Task: estimate the LDA result for Pb2ZrTiO6 (space group P4/mmm) (at 2.5 GPa).
Answer: mean atomic volume 12.7 A^3/atom